DFT results

vitreous Y$_2$Si$_2$O$_7$, one Ne atom, at one cell's bottleneck, in a ring of 3 Y, 2 Si and 5 O atoms, centred 1.42 Å from the nearest atom of the undisturbed glass, closest contact Ne to O 2.32 Å by r2SCAN+rVV10 (remark: a learned potential made the glass; bonds of the glass change) => hop length 3.8 Å, net displacement of the most displaced host atom in the barrier-crossing event 0.3 Å, ΔE‡ for that one hop from the shallower to the deeper site (coarser settings) 0.64 eV, migration energy E$_m$ for that individual jump from its deeper side, computed with coarser settings 0.79 eV